Computed values

formula  symmetry  method  remark  enthalpy of mixing ΔH_mix from the Fm-3m end members CaF2 and ZnF2 [meV/atom]
CaZn3F8  Pm-3m, no. 221  PBE+D3(BJ)  doubtful: it includes the strain energy of another functional's geometry  26.50
Ca3ZnF8  Pm-3m  revPBE  doubtful: the cell and its end members may not have kept one structure  17.74